DFT results

- GeO6SiSn [#149], -4.5% biaxial strain in the (0001) plane, other dimensions held: GGA-PBEsol (remark: without LO-TO splitting) top zone-centre optical mode 859 1/cm
- PtRh2Ru [#119], +1.5% uniaxial strain along [001]: r²SCAN (remark: without LO-TO splitting) top zone-centre optical mode 208 1/cm
- Bi4SSe2 [#166], at 4.5 GPa: LDA (remark: without LO-TO splitting) top zone-centre optical mode 227 1/cm
- Cl4CsK2Tl [#10]: GGA-PBEsol (remark: without LO-TO splitting) top zone-centre optical mode 154 1/cm